Calculated properties

Task: estimate the ωB97M-V/SMD//B3LYP-D4 result for the second transition state in the aqueous cleavage of the Si-Si bond of Si(SiH3)3-SiH3 (a cluster model of silicon) by HF (3 further explicit waters, etchant at 1 mol/L, associative path; at this point: Si-Si breaks and 2 H transfers).
Answer: Wiberg bond order (WBO) of the silicon–silicon bond to the leaving group 0.05, IAO net charge q(Si) of the central atom 0.53 e and leaving Si atom charge (IAO) -0.21 e

Task: estimate the ωB97M-V/SMD//B3LYP-D4 result for the first intermediate in the aqueous oxidation of the Si-Si bond of SiF3-SiH3 (a cluster model of silicon) by HO2⁻ (3 further explicit waters, etchant at 1 mol/L, multistep oxidation; at this point: adduct).
Answer: Wiberg bond order (WBO) of the silicon–silicon bond to the leaving group 0.90, IAO net charge q(Si) of the central atom 1.65 e, leaving Si atom charge (IAO) 0.30 e and Si-O WBO (newly formed bond) 0.44

Task: estimate the ωB97M-V/SMD//B3LYP-D4 result for the first transition state in the aqueous cleavage of the Si-Si bond of SiH3-SiH3 (a cluster model of silicon) by OH⁻ (3 further explicit waters, etchant at 1 mol/L, associative path; at this point: Si-O forms).
Answer: Wiberg bond order (WBO) of the silicon–silicon bond to the leaving group 1, IAO net charge q(Si) of the central atom 0.44 e, leaving Si atom charge (IAO) 0.37 e and WBI of the forming Si–O bond 0.16

Q: What does ωB97M-V/SMD//B3LYP-D4 give for the SiF$_{3}$–SiH$_{3}$ molecule in water (before any attack on the bond shown by the dash)?
A: The Wiberg bond order (WBO) of the silicon–silicon bond to the leaving group is 0.93, the IAO net charge q(Si) of the central atom is 1.70 e, the leaving Si atom charge (IAO) is 0.36 e, the highest occupied MO energy is -11.341 eV and the LUMO energy (may be a diffuse state) is 0.839 eV.

Task: estimate the ωB97M-V/SMD//B3LYP-D4 result for the first transition state in the aqueous oxidation of the Si-Si bond of SiH(OH)-SiH2 in the ring SiH(OH)(SiH2)3 (a cluster model of amorphous silicon) by peracetic acid (3 further explicit waters, etchant at 1 mol/L, multistep oxidation; at this point: Si-O forms and H transfer).
Answer: Wiberg bond order (WBO) of the silicon–silicon bond to the leaving group 0.92, IAO net charge q(Si) of the central atom 0.79 e, leaving Si atom charge (IAO) 0.15 e and WBI of the forming Si–O bond 0.23

Task: estimate the ωB97M-V/SMD//B3LYP-D4 result for the second intermediate in the aqueous cleavage of the Si-Si bond of Si(NH2)3-SiH3 (a cluster model of silicon-rich nitride) by HF (3 further explicit waters, etchant at 1 mol/L, associative path; at this point: adduct).
Answer: Wiberg bond order (WBO) of the silicon–silicon bond to the leaving group 0.88, IAO net charge q(Si) of the central atom 1.40 e, leaving Si atom charge (IAO) 0.26 e and Si-O WBO (newly formed bond) 0.49

Task: estimate the ωB97M-V/SMD//B3LYP-D4 result for the transition state in the aqueous cleavage of the Si-Si bond of Si(SiH3)2(OH)-SiH3 (a cluster model of silicon) by water (2 further explicit waters, in pure water, direct path with no adduct; at this point: Si-O forms, Si-Si breaks and 4 H transfers).
Answer: Wiberg bond order (WBO) of the silicon–silicon bond to the leaving group 0.05, IAO net charge q(Si) of the central atom 1.04 e, leaving Si atom charge (IAO) -0.28 e and WBI of the forming Si–O bond 0.72

Task: estimate the ωB97M-V/SMD//B3LYP-D4 result for the first transition state in the aqueous oxidation of the Si-Si bond of SiF-Si across the dimer of a nine-atom cage cut from Si(100) and capped with H (a cluster model of silicon) by HO2⁻ (3 further explicit waters, etchant at 1 mol/L, multistep oxidation; at this point: Si-O forms and H transfer).
Answer: Wiberg bond order (WBO) of the silicon–silicon bond to the leaving group 0.93, IAO net charge q(Si) of the central atom 0.67 e, leaving Si atom charge (IAO) 0.02 e and WBI of the forming Si–O bond 0.21

Task: estimate the ωB97M-V/SMD//B3LYP-D4 result for the second transition state in the aqueous oxidation of the Si-Si bond of Si(SiH3)F2-SiH3 (a cluster model of silicon) by H2SO5 (3 further explicit waters, etchant at 1 mol/L, its parts already together, multistep oxidation; at this point: Si-O forms, Si-Si breaks, O-O breaks and H transfer).
Answer: Wiberg bond order (WBO) of the silicon–silicon bond to the leaving group 0.76, IAO net charge q(Si) of the central atom 1.23 e and leaving Si atom charge (IAO) 0.34 e

Task: estimate the ωB97M-V/SMD//B3LYP-D4 result for the second transition state in the aqueous cleavage of the Si-Si bond of SiH(OH)-SiH2 in the ring SiH(OH)(SiH2)4 (a cluster model of amorphous silicon) by F⁻ (3 further explicit waters, etchant at 1 mol/L, associative path; at this point: Si-Si breaks).
Answer: Wiberg bond order (WBO) of the silicon–silicon bond to the leaving group 0.27, IAO net charge q(Si) of the central atom 1.19 e and leaving Si atom charge (IAO) -0.30 e

Task: estimate the ωB97M-V/SMD//B3LYP-D4 result for the first transition state in the aqueous oxidation of the Si-Si bond of Si(SiH3)2(OH)-SiH3 (a cluster model of silicon) by peracetic acid (3 further explicit waters, etchant at 1 mol/L, multistep oxidation; at this point: Si-O forms).
Answer: Wiberg bond order (WBO) of the silicon–silicon bond to the leaving group 0.89, IAO net charge q(Si) of the central atom 0.59 e, leaving Si atom charge (IAO) 0.25 e and WBI of the forming Si–O bond 0.21

Q: What does ωB97M-V/SMD//B3LYP-D4 give for the second transition state in the aqueous oxidation of the Si-Si bond of SiF-Si across the dimer of a nine-atom cage cut from Si(100) and capped with H (a cluster model of silicon) by H2O2 (3 further explicit waters, etchant at 1 mol/L, multistep oxidation; at this point: Si-O forms, Si-Si breaks, O-O breaks and 2 H transfers)?
A: The Wiberg bond order (WBO) of the silicon–silicon bond to the leaving group is 0.63, the IAO net charge q(Si) of the central atom is 0.82 e and the leaving Si atom charge (IAO) is -0.07 e.

Task: estimate the ωB97M-V/SMD//B3LYP-D4 result for the second transition state in the aqueous cleavage of the Si-Si bond of Si(SiH3)2(OH)-SiH3 (a cluster model of silicon) by F⁻ (no further explicit waters, etchant at 1 mol/L, associative path; at this point: Si-Si breaks).
Answer: Wiberg bond order (WBO) of the silicon–silicon bond to the leaving group 0.07, IAO net charge q(Si) of the central atom 1.13 e and leaving Si atom charge (IAO) -0.29 e

Q: What does ωB97M-V/SMD//B3LYP-D4 give for the fifth transition state in the aqueous cleavage of the Si-Si bond of Si(NH2)3-SiH3 (a cluster model of silicon-rich nitride) by HF (3 further explicit waters, etchant at 1 mol/L, associative path; at this point: Si-Si breaks)?
A: The Wiberg bond order (WBO) of the silicon–silicon bond to the leaving group is 0.25, the IAO net charge q(Si) of the central atom is 1.76 e and the leaving Si atom charge (IAO) is -0.25 e.

Q: What does ωB97M-V/SMD//B3LYP-D4 give for the transition state in the aqueous oxidation of the Si-Si bond of SiH(GeH3)2-SiH3 (a cluster model of SiGe) by peracetic acid (3 further explicit waters, etchant at 1 mol/L, one-step oxidation; at this point: 2 Si-O bonds form, Si-Si breaks, O-O breaks and 2 H transfers)?
A: The Wiberg bond order (WBO) of the silicon–silicon bond to the leaving group is 0.76, the IAO net charge q(Si) of the central atom is 0.07 e, the leaving Si atom charge (IAO) is 0.64 e and the WBI of the forming Si–O bond is 0.14.

Q: What does ωB97M-V/SMD//B3LYP-D4 give for the second transition state in the aqueous oxidation of the Si-Si bond of SiH2(OH)-Si(OH)3 (a cluster model of silicon) by HO2⁻ (3 further explicit waters, etchant at 1 mol/L, multistep oxidation; at this point: Si-O forms, Si-Si breaks, O-O breaks and H transfer)?
A: The Wiberg bond order (WBO) of the silicon–silicon bond to the leaving group is 0.70, the IAO net charge q(Si) of the central atom is 0.91 e and the leaving Si atom charge (IAO) is 1.46 e.

Q: What does ωB97M-V/SMD//B3LYP-D4 give for the intermediate in the aqueous cleavage of the Si-Si bond of SiH2(SiH3)-SiH3 (a cluster model of silicon) by H2F3⁻ (3 further explicit waters, etchant at 1 mol/L, associative path; at this point: adduct)?
A: The Wiberg bond order (WBO) of the silicon–silicon bond to the leaving group is 0.97, the IAO net charge q(Si) of the central atom is 0.48 e, the leaving Si atom charge (IAO) is 0.33 e and the Si-F WBO (newly formed bond) is 0.25.

Q: What does ωB97M-V/SMD//B3LYP-D4 give for the transition state in the aqueous oxidation of the Si-Si bond of Si(SiH3)2(OH)-SiH3 (a cluster model of silicon) by H2O2 with HF (3 further explicit waters, etchant at 1 mol/L, its parts already together, one-step oxidation; at this point: 2 Si-O bonds form, Si-Si breaks, O-O breaks and 3 H transfers)?
A: The Wiberg bond order (WBO) of the silicon–silicon bond to the leaving group is 0.70, the IAO net charge q(Si) of the central atom is 0.72 e, the leaving Si atom charge (IAO) is 0.27 e and the WBI of the forming Si–O bond is 0.53.

Q: What does ωB97M-V/SMD//B3LYP-D4 give for the first transition state in the aqueous oxidation of the Si-Si bond of Si(SiH3)F2-SiH3 (a cluster model of silicon) by peracetic acid (3 further explicit waters, etchant at 1 mol/L, multistep oxidation; at this point: Si-O forms and H transfer)?
A: The Wiberg bond order (WBO) of the silicon–silicon bond to the leaving group is 0.93, the IAO net charge q(Si) of the central atom is 1.15 e, the leaving Si atom charge (IAO) is 0.34 e and the WBI of the forming Si–O bond is 0.26.

Task: estimate the ωB97M-V/SMD//B3LYP-D4 result for the first transition state in the aqueous cleavage of the Si-Si bond of Si(OH)3-SiH3 (a cluster model of silicon) by water (helped by NH3) (3 further explicit waters, etchant at 1 mol/L, associative path; at this point: Si-O forms).
Answer: Wiberg bond order (WBO) of the silicon–silicon bond to the leaving group 0.89, IAO net charge q(Si) of the central atom 1.52 e, leaving Si atom charge (IAO) 0.29 e and WBI of the forming Si–O bond 0.20

Q: What does ωB97M-V/SMD//B3LYP-D4 give for the first transition state in the aqueous cleavage of the Si-Si bond of Si(SiH3)2(OH)-SiH3 (a cluster model of silicon) by F⁻ (no further explicit waters, etchant at 1 mol/L, associative path; at this point: Si-F forms)?
A: The Wiberg bond order (WBO) of the silicon–silicon bond to the leaving group is 0.94, the IAO net charge q(Si) of the central atom is 0.62 e, the leaving Si atom charge (IAO) is 0.36 e and the WBI of the forming Si–F bond is 0.12.

Task: estimate the ωB97M-V/SMD//B3LYP-D4 result for the intermediate in the aqueous cleavage of the Si-Si bond of Si(GeH3)2(OH)-SiH3 (a cluster model of SiGe) by HF (3 further explicit waters, etchant at 1 mol/L, associative path; at this point: adduct).
Answer: Wiberg bond order (WBO) of the silicon–silicon bond to the leaving group 0.93, IAO net charge q(Si) of the central atom 0.86 e, leaving Si atom charge (IAO) 0.34 e and Si-F WBO (newly formed bond) 0.38

Task: estimate the ωB97M-V/SMD//B3LYP-D4 result for the second transition state in the aqueous cleavage of the Si-Si bond of Si(OH)3-SiH3 (a cluster model of silicon) by HF (3 further explicit waters, etchant at 1 mol/L, associative path; at this point: Si-Si breaks and 3 H transfers).
Answer: Wiberg bond order (WBO) of the silicon–silicon bond to the leaving group 0.12, IAO net charge q(Si) of the central atom 1.97 e and leaving Si atom charge (IAO) -0.31 e

Task: estimate the ωB97M-V/SMD//B3LYP-D4 result for the intermediate in the aqueous oxidation of the Si-Si bond of SiH2(OH)-SiH2CH3 (a cluster model of carbon-doped silicon) by HO2⁻ (3 further explicit waters, etchant at 1 mol/L, multistep oxidation; at this point: adduct).
Answer: Wiberg bond order (WBO) of the silicon–silicon bond to the leaving group 0.94, IAO net charge q(Si) of the central atom 0.84 e and leaving Si atom charge (IAO) 0.56 e

Q: What does ωB97M-V/SMD//B3LYP-D4 give for the second transition state in the aqueous oxidation of the Si-Si bond of SiH(SiH3)2-SiH3 (a cluster model of silicon) by H2O2 with HF (3 further explicit waters, etchant at 1 mol/L, its parts already together, multistep oxidation; at this point: Si-O forms, Si-Si breaks, O-O breaks and 2 H transfers)?
A: The Wiberg bond order (WBO) of the silicon–silicon bond to the leaving group is 0.75, the IAO net charge q(Si) of the central atom is -0.01 e, the leaving Si atom charge (IAO) is 0.63 e and the WBI of the forming Si–O bond is 0.14.

Task: estimate the ωB97M-V/SMD//B3LYP-D4 result for the second transition state in the aqueous cleavage of the Si-Si bond of SiH2(OH)-SiH2SiH3 (a cluster model of silicon) by HF (3 further explicit waters, etchant at 1 mol/L, associative path; at this point: Si-Si breaks).
Answer: Wiberg bond order (WBO) of the silicon–silicon bond to the leaving group 0.11, IAO net charge q(Si) of the central atom 1.42 e and leaving Si atom charge (IAO) -0.35 e

Q: What does ωB97M-V/SMD//B3LYP-D4 give for the first transition state in the aqueous cleavage of the Si-Si bond of SiH(OH)2-SiH3 (a cluster model of silicon) by OH⁻ (3 further explicit waters, etchant at 1 mol/L, associative path; at this point: Si-O forms and H transfer)?
A: The Wiberg bond order (WBO) of the silicon–silicon bond to the leaving group is 0.91, the IAO net charge q(Si) of the central atom is 1.22 e, the leaving Si atom charge (IAO) is 0.30 e and the WBI of the forming Si–O bond is 0.16.

Q: What does ωB97M-V/SMD//B3LYP-D4 give for aqueous SiH2(OH)-SiH2SiH3 (before any attack on the bond shown by the dash)?
A: The Wiberg bond order (WBO) of the silicon–silicon bond to the leaving group is 0.96, the IAO net charge q(Si) of the central atom is 0.89 e, the leaving Si atom charge (IAO) is 0.15 e, the highest occupied MO energy is -9.560 eV and the LUMO energy (may be a diffuse state) is 0.748 eV.

Q: What does ωB97M-V/SMD//B3LYP-D4 give for the second intermediate in the aqueous cleavage of the Si-Si bond of SiH(SiH3)2-SiH3 (a cluster model of silicon) by water (helped by F⁻) (3 further explicit waters, etchant at 1 mol/L, associative path; at this point: with the bond broken and a new group on the center)?
A: The Wiberg bond order (WBO) of the silicon–silicon bond to the leaving group is 0.03, the IAO net charge q(Si) of the central atom is 0.65 e, the leaving Si atom charge (IAO) is -0.21 e and the Si-O WBO (newly formed bond) is 0.74.

Q: What does ωB97M-V/SMD//B3LYP-D4 give for the first transition state in the aqueous cleavage of the Si-Si bond of SiF-Si at a corner of a ten-atom cage cut from silicon and capped with H, as on a (111) face (a cluster model of silicon) by HF2⁻ (3 further explicit waters, etchant at 1 mol/L, associative path; at this point: Si-F forms)?
A: The Wiberg bond order (WBO) of the silicon–silicon bond to the leaving group is 0.95, the IAO net charge q(Si) of the central atom is 0.71 e, the leaving Si atom charge (IAO) is 0.20 e and the WBI of the forming Si–F bond is 0.20.

Task: estimate the ωB97M-V/SMD//B3LYP-D4 result for the first transition state in the aqueous oxidation of the Si-Si bond of Si(OSiH3)(SiH3)(OH)-SiH3 (a cluster model of silicon with oxygen) by H2O2 (3 further explicit waters, etchant at 1 mol/L, multistep oxidation; at this point: Si-O forms and 3 H transfers).
Answer: Wiberg bond order (WBO) of the silicon–silicon bond to the leaving group 0.88, IAO net charge q(Si) of the central atom 1.09 e, leaving Si atom charge (IAO) 0.29 e and WBI of the forming Si–O bond 0.44

Q: What does ωB97M-V/SMD//B3LYP-D4 give for the first transition state in the aqueous cleavage of the Si-Si bond of Si(AsH2)(SiH3)(OH)-SiH3 (a cluster model of silicon with arsenic) by HF (3 further explicit waters, etchant at 1 mol/L, associative path; at this point: Si-F forms and 2 H transfers)?
A: The Wiberg bond order (WBO) of the silicon–silicon bond to the leaving group is 0.93, the IAO net charge q(Si) of the central atom is 0.79 e, the leaving Si atom charge (IAO) is 0.32 e and the WBI of the forming Si–F bond is 0.29.